DFT results

Calculations on monoclinic Cu2MgS2Se2Si (space group C2) with DFT (r2SCAN) yield a mass density of 4.13 g/cm³, an energy above the convex hull of competing phases of 22 meV per atom and a cohesive energy (E_coh) of 3.88 eV atom⁻¹.

With DFT (r2SCAN), we obtain for trigonal O5Rb3Re (space group P-3) a mass density of 4.20 g/cm³, an energy above the convex hull of competing phases of 53 meV per atom and a cohesive energy (E_coh) of 4.58 eV atom⁻¹.

Calculations on orthorhombic Bi2CaHfLa2O4 (space group Amm2) with DFT (r2SCAN) yield a mass density of 7.64 g/cm³, an energy above the convex hull of competing phases of 106 meV per atom, a cohesive energy (E_coh) of 5.94 eV atom⁻¹ and a D(EF) of 0.14 per eV per atom.

With DFT (r2SCAN), we obtain for cubic Lu2O4Zn (space group Fd-3m) a mass density of 8.48 g/cm³ and a cohesive energy (E_coh) of 6.16 eV atom⁻¹.